Simulation summary

Task: estimate the RPBE at r2SCAN's lattice result for Mg on Al's site next to Si on Al's site in rhombohedral LaAlO3 in R-3c (charge 0, C1 symmetry).
Answer: average distance between the defect Si atom and 2 neighboring O atoms 1.784 Å